First-principles data

## layer of N atoms adsorbed on the (110) surface of NiAl terminated by Al and Ni, 5.7 N atoms/nm²
BEEF-vdW on rescaled rev-vdW-DF2 geometries results
remark: the same calculation in rev-vdW-DF2 missed its lab check on pure metals
mean E$_{ads}$ per N from NH$_3$(g) with release of 3/2 H$_2$(g), negative for exothermic adsorption: 0.81 eV